- underdense amorphous InGaZnO₄ of density 5.24 g/cm³, O atom (bonded to 1 In, 1 Ga and 2 Zn at 1.90 to 2.33 Å), defect-free, melt-quenched sample 2: LAK on r2SCAN geometries (remark: such values missed their lab check; a learned potential made the glass) ¹⁷O quadrupole coupling constant (C_Q) 1.40 MHz